LaY₄As₅ (space group R3̄m, #166)
functional: LDA
computed band gap: 0.0 eV

Ge2As2STe4 (space group R3m)
functional: vdW-DF-cx
computed band gap: 0.3 eV

AlB₂Sb₃ (space group Cmc2₁, #36), at 16 GPa
functional: revTPSS
computed band gap: 0.0 eV

HfZrSe₂Te₂ (space group P3̄m1, #164), +3% biaxial strain in the (0001) plane
functional: LDA
computed band gap: 0.0 eV

CuAu-ordered Ga₀.₅Al₀.₅N (space group P4̄m2, #115), +3% uniaxial strain along [001], other dimensions held
functional: PBE
computed band gap: 2.4 eV

InAl₂N₃ (space group Cm, #8)
functional: B3LYP
computed band gap: 3.2 eV

FeBN₂ (space group P3̄m1, #164), at 4 GPa
functional: LDA
computed band gap: 0.0 eV

Ni₃AuSn₂ (space group P3̄m1, #164)
functional: r2SCAN
computed band gap: 0.0 eV